Calculated properties

r²SCAN with independent particles and HSE06's gap, where absorption reaches 1 per μm predicts that InAlS2 in R3m (remark: by direct transitions alone, 0.89 eV above the indirect gap) has a photon energy at which absorption reaches 1 per μm of 2.81 eV.
r²SCAN with independent particles and HSE06's gap, where absorption reaches 1 per μm gives Zn3Ge2Te5 in R3m (remark: by direct transitions alone, 0.03 eV above the indirect gap) a photon energy at which absorption reaches 1 per μm of 1.60 eV.
r²SCAN+U with independent particles and HSE06's gap, where absorption reaches 1 per μm predicts that LiPdCrO4 in No. 91 (gap: HSE06, wavelength: 589, thickness: 200) has a photon energy at which absorption reaches 1 per μm of 2.90 eV.
r²SCAN+U with independent particles and r²SCAN+U's gap, where absorption reaches 1 per μm gives Ca2FeOsO6 in No. 8 (gap: own, wavelength: 589, thickness: 50) (remark: by direct transitions alone, 0.08 eV above the indirect gap) a photon energy at which absorption reaches 1 per μm of 1.30 eV.
r²SCAN with independent particles and HSE06's gap, where absorption reaches 1 per μm predicts that beta-GaSe in No. 194 (remark: by direct transitions alone, 0.37 eV above the indirect gap) has a photon energy at which absorption reaches 1 per μm of 2.03 eV.
r²SCAN with independent particles and HSE06's gap, where absorption reaches 1 per μm gives Pb2TiO4 in No. 135 (remark: by direct transitions alone, 0.32 eV above the indirect gap) a photon energy at which absorption reaches 1 per μm of 3.03 eV.
r²SCAN with independent particles and HSE06's gap, where absorption reaches 1 per μm predicts that BaC2O5 in No. 7 (gap: HSE06, wavelength: 266, thickness: 500) (remark: by direct transitions alone, 0.16 eV above the indirect gap) has a photon energy at which absorption reaches 1 per μm of 7.33 eV.
r²SCAN+rVV10 with independent particles and HSE06's gap, where absorption reaches 1 per μm predicts that DySF in P4/nmm (remark: 0.46 eV above the gap) has a photon energy at which absorption reaches 1 per μm of 2.61 eV.